Calculated properties

Calculations on ordered K0.5Rb2.5AgBr2 [C2/m, No. 12] (-1.5% [100] uniaxial strain) with PBEsol (remark: doubtful) yield a hole effective mass (harmonic mean over directions) of 1.448 mₑ.

With PBEsol, we obtain for rhombohedral BiAlO3 [R3c] (+2% biaxial strain in the (10-10) plane, other dimensions held) (remark: doubtful) a hole effective mass (harmonic mean over directions) of 2.085 mₑ.

With r2SCAN, we obtain for ordered Cd2Mg0.5Hg0.5BeTe4 [Imm2, No. 44] a hole effective mass (harmonic mean over directions) of 0.261 mₑ.

Calculations on KInP2S7 [C2] with r2SCAN (remark: doubtful) yield a hole effective mass (harmonic mean over directions) of 1.312 mₑ.

With LDA, we obtain for N3I [Cmc21, No. 36] (external pressure of 4 GPa) a hole effective mass (harmonic mean over directions) of 2.206 mₑ.

Calculations on Sr2CuO2I [R-3m, No. 166] with r2SCAN (remark: doubtful) yield a hole effective mass (harmonic mean over directions) of 9.333 mₑ.

With r2SCAN+D3(BJ), we obtain for C4H8N2O4 [C2/m, No. 12] (+3.6% shear deformation between [100] and [010]) (remark: doubtful) a hole effective mass (harmonic mean over directions) of 5.544 mₑ.

With r2SCAN+D3(BJ)-ATM, we obtain for BaSr2Sc2O6 [I4/mmm] a hole effective mass (harmonic mean over directions) of 1.361 mₑ.

With r2SCAN, we obtain for Sc3Ga2Al2N7 [R3m, No. 160] a hole effective mass (harmonic mean over directions) of 0.609 mₑ.

With r2SCAN+D3(BJ)-ATM, we obtain for InSiGe2C3N [Pm, No. 6] a hole effective mass (harmonic mean over directions) of 0.511 mₑ.

Calculations on PF3 [Ama2, No. 40] (biaxially strained by +0.75% in the (100) plane) with rev-vdW-DF2 (remark: doubtful) yield a hole effective mass (harmonic mean over directions) of 6.731 mₑ.

With LDA, we obtain for KIF6 [R-3m, No. 166] a hole effective mass (harmonic mean over directions) of 3.301 mₑ.

Calculations on MgZn7O8 [Cm] (-1.6% biaxial strain in the (100) plane) with r2SCAN yield a hole effective mass (harmonic mean over directions) of 0.711 mₑ, an E_strained − E_unstrained of 3.397 meV atom⁻¹ and an average in-plane stress (tensile positive) of -2.827 GPa.

With r2SCAN+rVV10, we obtain for SnZnO2 [P21/m, No. 11] a hole effective mass (harmonic mean over directions) of 1.448 mₑ.

Calculations on InPbI3 [Cmcm, No. 63] with AM05 yield a hole effective mass (harmonic mean over directions) of 1.212 mₑ, a VRH shear modulus G of 5.17 GPa, a Hill-averaged Young's modulus of 14.32 GPa, a ν_VRH of 0.385 and a polycrystalline longitudinal elastic wave velocity vl of 2.174 km s⁻¹.

With TPSS, we obtain for 9R-BaGeO3 [R-3m] a hole effective mass (harmonic mean over directions) of 1.839 mₑ.

Calculations on C16H8S3 [P212121, No. 19] with r2SCAN+D3(BJ) yield a hole effective mass (harmonic mean over directions) of 4.540 mₑ.

With HSE06+D3, we obtain for GeCl3F3Si [C2/m, No. 12] (remark: doubtful) a hole effective mass (harmonic mean over directions) of 2.167 mₑ.

Calculations on hexachlorobenzene (C6Cl6) with rVV10 (remark: doubtful) yield a hole effective mass (harmonic mean over directions) of 1.790 mₑ.

Calculations on CO2 [Pa-3, No. 205] (external pressure of 8 GPa) with LDA (remark: doubtful) yield a hole effective mass (harmonic mean over directions) of 2.493 mₑ.

With LDA, we obtain for CsCl-type SrTe (external pressure of 3 GPa) (remark: doubtful: the gap is so narrow that the bands may be inverted) a hole effective mass (harmonic mean over directions) of 0.239 mₑ.

With LDA, we obtain for KLaS2 [R-3m, No. 166] a hole effective mass (harmonic mean over directions) of 0.748 mₑ.

Calculations on Hf2SnSSe5 [P3m1, No. 156] ((0001) biaxial strain, ε∥ = +2%, ε⊥ = 0) with MGGAC yield a hole effective mass (harmonic mean over directions) of 0.355 mₑ.

Calculations on InPS [C2/m, No. 12] with r2SCAN+D3(BJ) yield a hole effective mass (harmonic mean over directions) of 1.046 mₑ, a VRH shear modulus G of 12.31 GPa, a Hill-averaged Young's modulus of 31.15 GPa, a ν_VRH of 0.266 and a polycrystalline longitudinal elastic wave velocity vl of 3.124 km s⁻¹.